| Compound | Case | Functional | Average DOS within approximately ±0.2 eV of the Fermi level [states/eV per atom] |
|---|---|---|---|
| HfZr2Rh3 | (001)-oriented film, about 15 Å thick, orientation given in the ordered crystal's axes, with nickel in place of the outermost rhodium | r2SCAN | 0.567 |